First-principles data

Pt2Se3Te in P3m1, I substituting for Se (site 2 of 3), 8.33% I / r2SCAN+D3(BJ) / lattice parameter a 3.842 Å / lattice constant c 10.39 Å / mean dopant–neighbour distance over the 3 closest atoms 2.743 Å / atomic volume change ΔΩ/Ω$_{0}$ 2.529 %